Compound	Space group	lab value	Method	Remark	Result
K$_2$Ga$_2$Sb$_2$O$_7$	P$\bar{3}$, No. 147	-	r2SCAN+rVV10	-	net magnetic moment 0.00 μB/atom
Cs$_2$BiCl$_3$F$_2$	Cmcm, No. 63	-	HSE	-	calculated least direct gap 5.16 eV
gamma-phosphorus(V) nitride	-	P3N5 (amorphous): optical gap 5.1 eV (film, approximate value)	HSE	-	calculated band gap 4.15 eV
orthorhombic lanthanum gallium oxide	-	density 7.208 g/cm³ (perovskite, from unit-cell volume)	r²SCAN	-	density 7.21 g/cm³; energy above competing phases -16 meV/atom; cohesive energy 6.02 eV/atom
rhombohedral bismuth iron oxide	-	-	r²SCAN	-	formation energy -1.48 eV/atom
Tl4BeO2F2	C2	-	DD-r2SCANH with spin-orbit coupling	-	excess of the least direct gap over the band gap by DD-r2SCANH 0.08 eV
Cu$_2$GaRhO$_4$	R$\bar{3}$m, No. 166	-	r²SCAN	-	density 6.68 g/cm³; energy above competing phases 7 meV/atom; cohesive energy 4.58 eV/atom
sodium hexafluorohafnate(IV)	P$\bar{3}$1m, No. 162	-	HSE	-	calculated band gap 9.74 eV
Sr$_3$CuZnN$_3$	I4mm, No. 107	-	r²SCAN	-	highest vibration at Γ, without the longitudinal shift 790 cm⁻¹
Os$_2$Be	I4/mmm, No. 139	-	r²SCAN	-	formation energy -0.12 eV/atom
NaCu$_4$As$_2$	R$\bar{3}$m, No. 166	-	r2SCAN+rVV10, from the Fermi surface	-	mean plasma frequency 4.21 eV
InTeI	P3m1, No. 156	-	r2SCAN+rVV10	-	calculated band gap 1.37 eV
K$_4$Nb$_3$SbO$_{12}$	R3m, No. 160	-	r2SCAN, for one domain at 0 K	-	size of the longitudinal piezoelectric coefficient d along c 6.1 pC/N
KNbNiAs$_2$	I$\bar{4}$m2, No. 119	-	r2SCAN+rVV10	the magnetic order is undecided	net magnetic moment 0.00 μB/atom
Li$_3$In	Fm$\bar{3}$m, No. 225	-	isotropic Eliashberg theory in PBEsol	-	superconducting temperature by isotropic Eliashberg theory 1.0 K
CsGaSbBr7	Pnma	-	r2SCAN+rVV10	-	formation energy -1.11 eV/atom